Calculated properties

Formula, Space group, Theory, Result
Ti2W3SiC6, "P-62m, hexagonal", r2SCAN, ρ 8.850 g/cm^3; mean nearest-neighbour (NN) spacing 2.001 Å; a-axis length 6.139 Å; cell length c 4.296 Å; average distance between Si and its 4 nearest neighbours 1.944 Å; average distance between Ti and its 4 nearest neighbours 2.140 Å
B4Sb3As, P-43m, PBEsol, ρ 5.994 g/cm^3; mean nearest-neighbour (NN) spacing 2.170 Å; a-axis length 5.116 Å; average distance between Sb and its 4 nearest neighbours 2.248 Å; average distance between As and its 4 nearest neighbours 2.122 Å
ordered Si1.5Ge0.5N2O, "P1, triclinic", LDA, ρ 3.350 g/cm^3; mean nearest-neighbour (NN) spacing 1.671 Å; a-axis length 4.892 Å; b lattice parameter 5.261 Å; cell length c 5.273 Å; average distance between Si and its 4 nearest neighbours 1.695 Å
cadmium lead tin sulfide (CdPb3Sn2S6), "Pm, monoclinic", PBE, ρ 6.299 g/cm^3; a-axis length 7.199 Å; b lattice parameter 4.164 Å; cell length c 10.23 Å; lattice angle β of the conventional cell 90.21 °; average distance between Pb and its 6 nearest neighbours 2.989 Å
ordered In0.25Ga0.75Te, "I-42m, tetragonal", PBEsol, ρ 6.329 g/cm^3; mean nearest-neighbour (NN) spacing 2.847 Å; a-axis length 8.006 Å; cell length c 6.831 Å; average distance between In and its 4 nearest neighbours 2.813 Å; average distance between Ga and its 4 nearest neighbours 3.100 Å
Rh-Co-Ru compound Rh3Co4Ru5, "C2, monoclinic", PBEsol, ρ 11.75 g/cm^3; mean nearest-neighbour (NN) spacing 2.526 Å; a-axis length 7.853 Å; b lattice parameter 4.526 Å; cell length c 8.350 Å; lattice angle β of the conventional cell 90.45 °
In4As3P, P-43m, PBE, ρ 5.147 g/cm^3; mean nearest-neighbour (NN) spacing 2.633 Å; a-axis length 6.133 Å; average distance between P and its 4 nearest neighbours 2.610 Å; average distance between As and its 4 nearest neighbours 2.671 Å
Li2NaN3O6, "Imm2, orthorhombic", PBEsol, ρ 2.168 g/cm^3; mean nearest-neighbour (NN) spacing 1.510 Å; a-axis length 5.156 Å; b lattice parameter 9.891 Å; cell length c 5.253 Å; average distance between Na and its 7 nearest neighbours 2.405 Å
Ga2AlIn9Te3Se9, "P31m, trigonal", PBE+D3(BJ), ρ 5.321 g/cm^3; mean nearest-neighbour (NN) spacing 2.652 Å; a-axis length 6.997 Å; cell length c 16.88 Å; average distance between Ga and its 4 nearest neighbours 2.665 Å; average distance between Al and its 4 nearest neighbours 2.649 Å
Zn6Eu3As5P, "P31m, trigonal", PBEsol, ρ 6.790 g/cm^3; mean nearest-neighbour (NN) spacing 2.574 Å; a-axis length 7.179 Å; cell length c 6.869 Å; average distance between P and its 4 nearest neighbours 2.444 Å; average distance between As and its 4 nearest neighbours 2.523 Å
LaGe2TaO8, "I-4m2, tetragonal", PBEsol, ρ 6.511 g/cm^3; mean nearest-neighbour (NN) spacing 1.843 Å; a-axis length 6.969 Å; cell length c 6.230 Å; average distance between Ge and its 4 nearest neighbours 1.767 Å
Bi2O2BrCl, Imma, PBE+D3(BJ), ρ 7.873 g/cm^3; mean nearest-neighbour (NN) spacing 2.597 Å; a-axis length 5.540 Å; b lattice parameter 5.548 Å; cell length c 15.52 Å; average distance between Br and its 18 nearest neighbours 3.558 Å